| crystal | case | functional | remark | reaction barrier referenced to the separately adsorbed reactants [eV] |
|---|---|---|---|---|
| reaction Ru(acac)2(CO)2* + O* → Ru(acac)2(CO)* + CO2* on Ru(0001) precovered with 5.0 O per nm² | 1.59 nm² cell, acac: acetylacetonate | optB88-vdW//rev-vdW-DF2 | the same calculation in rev-vdW-DF2 missed its lab check on clean surfaces' barriers; the barrier may be too low, as DFT didn't follow the whole path; DFT didn't follow the whole path | 1.53 |